Q: What does r2SCAN on HSE06 geometries give for a complex of substitutional Ti on the Hf site and N in an interstitial position in m-HfO2 (charge 0, spin 1/2, about C1 symmetry, nucleus: O with 1 Ti at 2.04 Å and 2 Hf at 2.04 Å, 2.61 Å from the atom with the most spin) (remark: this charge is never the stable one; in a test radical the isotropic part was over 25% off the all-electron value)?
A: The ¹⁷O isotropic hyperfine coupling constant is -8.67 MHz and the axial component of the ¹⁷O hyperfine tensor, (A∥ − A_iso)/2 is -4.46 MHz.